First-principles data

According to LAK, Mg3Hf2O7 [Cmc21] (+4.5% biaxial strain in the (001) plane) (remark: doubtful) has a hole effective mass (harmonic mean over directions) of 1.247 m_0.